Simulation summary

gaseous Zr(NHtBu)(OMe)3, name: (tert-butylamido)trimethoxozirconium / ωB97X-D3(BJ) / q_Hirshfeld(Zr): 0.80 e / Hirshfeld charge of the NHtBu ligand: -0.13 e / min. Hirshfeld charge, single OCH3 ligand: -0.23 e / max. Hirshfeld charge per OMe ligand: -0.21 e